transition-state theory on optB88-vdW//r2SCAN+rVV10 run on non-crystalline Al2O3 with 7.2 surface OH groups per square nanometer, reaction O-H* + MoCl5 → O-MoCl4* + HCl at a full inhibitor layer of dichlorodimethylsilane (bound by SiMe2Cl2 + H* → SiC2H6Cl* + HCl; 3.6 per nm²), 1.11 nm² periodic slab, gas held at 10 Pa (remark: not checked against measurements; from a constrained structure, not a true saddle; one patch of a glass that a learned potential made; the slab has a lower form; with estimated vibrations) finished: decadic logarithm of the rate coefficient in s⁻¹ for reaction out of the adsorbed state at 400 °C = -25.0
RPBE//rev-vdW-DF2 run on the reaction C2H5* → CH3* + CH2* on N/Ti-terminated TiN(100) finished: intrinsic activation energy of the surface step, from the adsorbed reactant = 2.65 eV